{"compound": "CoPt7Si2", "space_group": "I4/mmm, tetragonal", "method": "PBEsol+SOC", "density of electronic states g(E) within roughly 0.2 eV on either side of the Fermi level [states/eV per atom]": 0.741, "maximum local spin moment [Bohr magnetons]": 2.068, "maximum absolute site-resolved orbital moment m_orb [Bohr magnetons]": 0.090}
{"compound": "V6CrGe", "space_group": "Pm-3, cubic", "system": "-1.2% axial strain in the [001] direction", "method": "DFT-PBEsol", "density of electronic states g(E) within roughly 0.2 eV on either side of the Fermi level [states/eV per atom]": 0.834, "E(ε) − E(0) [meV/atom]": 1.767, "tension-positive uniaxial stress [GPa]": -3.484}
{"compound": "La2PdAs2", "space_group": "P6_3/mmc, hexagonal", "system": "under 1.5 GPa", "method": "vdW-DF-cx", "density of electronic states g(E) within roughly 0.2 eV on either side of the Fermi level [states/eV per atom]": 0.213}
{"compound": "C2Si3", "space_group": "Imma, orthorhombic", "system": "under 3 GPa", "method": "hybrid DFT (HSE06)", "density of electronic states g(E) within roughly 0.2 eV on either side of the Fermi level [states/eV per atom]": 0.106}
{"compound": "Au5Zn3", "space_group": "P4/mmm", "system": "+1.5% biaxial strain in the (001) plane", "method": "optB88-vdW", "density of electronic states g(E) within roughly 0.2 eV on either side of the Fermi level [states/eV per atom]": 0.241}
{"compound": "CrB-type ZrSi", "system": "-1% axial strain in the [001] direction", "method": "OFR2", "density of electronic states g(E) within roughly 0.2 eV on either side of the Fermi level [states/eV per atom]": 0.269, "mean Fermi velocity ⟨v_F⟩ [10⁵ m/s]": 4.880}
{"compound": "Ta4AlW5", "space_group": "P4/mmm, tetragonal", "system": "ε_biax = +1.2% in the (100) plane", "method": "DFT (r2SCAN)", "density of electronic states g(E) within roughly 0.2 eV on either side of the Fermi level [states/eV per atom]": 0.702, "E(ε) − E(0) [meV/atom]": 5.245, "average in-plane stress (tensile positive) [GPa]": 4.095}
{"compound": "Ag2Si3", "space_group": "P-3m1, trigonal", "method": "DFT (r2SCAN)", "density of electronic states g(E) within roughly 0.2 eV on either side of the Fermi level [states/eV per atom]": 0.264}
{"compound": "Sc2Ru3Co", "space_group": "R-3m, rhombohedral", "system": "+2% axial strain in the [0001] direction", "method": "DFT (LDA)", "density of electronic states g(E) within roughly 0.2 eV on either side of the Fermi level [states/eV per atom]": 0.926, "maximum local spin moment [Bohr magnetons]": 0.000, "E(ε) − E(0) [meV/atom]": 4.592, "tension-positive uniaxial stress [GPa]": 4.938}
{"compound": "Ta3WSe6", "space_group": "R3, rhombohedral", "method": "DFT-PBEsol", "remark": "doubtful: the average over energy may be far from the value at the Fermi level itself, and can even change the other way", "density of electronic states g(E) within roughly 0.2 eV on either side of the Fermi level [states/eV per atom]": 0.608}
{"compound": "TiZr2N", "space_group": "Immm", "method": "AM05", "density of electronic states g(E) within roughly 0.2 eV on either side of the Fermi level [states/eV per atom]": 0.786, "mean Fermi velocity ⟨v_F⟩ [10⁵ m/s]": 2.843}
{"compound": "GeSbTe3", "space_group": "P2_1/m, monoclinic", "method": "DFT (LDA)", "remark": "doubtful", "density of electronic states g(E) within roughly 0.2 eV on either side of the Fermi level [states/eV per atom]": 0.579}
{"compound": "Hf3In2", "space_group": "R-3m", "system": "at 2 GPa", "method": "DFT-PBEsol", "density of electronic states g(E) within roughly 0.2 eV on either side of the Fermi level [states/eV per atom]": 0.954}
{"compound": "L10 TiRh", "system": "ε_biax = -2% in the (001) plane", "method": "r2SCAN-L", "density of electronic states g(E) within roughly 0.2 eV on either side of the Fermi level [states/eV per atom]": 1.204, "mean Fermi velocity ⟨v_F⟩ [10⁵ m/s]": 3.661, "average in-plane stress (tensile positive) [GPa]": -5.479}
{"compound": "CoFe4Ni3", "space_group": "C2, monoclinic", "method": "DFT (r2SCAN)", "density of electronic states g(E) within roughly 0.2 eV on either side of the Fermi level [states/eV per atom]": 0.680, "spin polarisation of the electronic states near the Fermi level [%]": -60.97, "maximum local spin moment [Bohr magnetons]": 3.021}
{"compound": "Ti2Cu7", "space_group": "C2/m, monoclinic", "method": "DFT-PBEsol", "density of electronic states g(E) within roughly 0.2 eV on either side of the Fermi level [states/eV per atom]": 0.743}